Computed values

Rb4CdP2 (R-3m) by DFT-HSE06 → calculated bandgap 1.26 eV
thortveitite-type indium germanate (C2/m), substitutional Cr on the In site, substitution level 1/6 by GW (G0W0@HSE06) → calculated maximum bandgap in the neighbourhood of the Fermi energy 3.975 eV, calculated HOMO-LUMO gap 3.975 eV [observed: undoped In2Ge2O7 (C2/m): band gap = 4.43 eV]
TiPd7Cu4 (10-10) surface (P-3m1), slab thickness = 11.1 Å by DFT (LDA) (remark: doubtful: the cell's symmetry or starting geometry may have kept it from a lower structure) → work function Φ 5.05 eV
SrMgAu2Zn2 (11-20) surface (P-3m1), slab thickness = 9.0 Å by DFT-PBEsol → calculated bandgap 0.00 eV
Fe3Co2Ni3B4 (Cm) by MACE-MPA-0 (machine-learned potential) → formation energy from the elements -0.26 eV per atom
LaScP (100) surface (I4/mmm), slab thickness = 8.3 Å by PET-OMat-S (machine-learned potential) → surface energy per unit area 0.81 J m-2
ruthenium monoboride (I41md) by rev-vdW-DF2 (remark: doubtful: it includes the strain energy of another functional's geometry) → formation energy from the elements -0.24 eV per atom
Sc4SeTe5 (C2/m) by DFT-r2SCAN → DOS within ~0.4 eV of E_F 0.184 states/eV per atom
ordered GaSe0.75S0.25 (Cm) by HSE06+D3(BJ) → formation energy from the elements -0.71 eV per atom
Ga5N2As3 (C2) by DFT-r2SCAN → unit-cell parameter a 11.45 Å, lattice parameter b 5.181 Å, unit cell dimension c 8.149 Å
Sr2IrAuIn4 (Amm2) by DFT-r2SCAN → DOS within ~0.4 eV of E_F 0.446 states/eV per atom
trigonal potassium hexahydridosilicate by r²SCAN+D4 (remark: doubtful: it includes the strain energy of another functional's geometry) → formation energy from the elements -0.25 eV per atom
Sr2Ti3O8 (C2/m) by RS-DDH → calculated maximum bandgap in the neighbourhood of the Fermi energy 5.089 eV, calculated HOMO-LUMO gap 5.089 eV
ZnIr2Se4 (I41/amd), substitutional S on the Se site, substitution level 1/16 by DFT-r2SCAN → energy of substitution -0.18 eV
CaLa3Se4 (Cmmm), I substituting for Se (next to 2 Ca and 4 La), 1 in 16 by TM (remark: doubtful: it includes the strain energy of another functional's geometry) → energy of substitution 1.76 eV
RbKBrI (110) surface (P4/mmm), slab thickness = 3.5 Å by HSE06+D3(BJ) → E_vac − E_CBM 1.43 eV